First-principles data

Compound & System & Theory & Remark & Number of contacts per unit area between film Al and electrode Ru atoms [per nm²] & Minimum d(Al–Ru) across the interface (film Al, electrode Ru) [Å] & Mean interfacial bond length between film Al and electrode Ru [Å] \\
\hline
short-circuited Ru(0001)/wurtzite Al$_{0.67}$Sc$_{0.33}$N(0001)/Ru(0001) capacitor & 8 cation planes thick, ordered alloy with zigzag chains of the rarer cation, hcp Ru strained to fit the film, abrupt single-domain model, with 1/3 N removed for each outermost cation at its top interface, polarized toward the top interface, at the interface that the polarization points away from & r²SCAN+rVV10 & not checked against measurements & 13.3 & 2.69 & 2.91 \\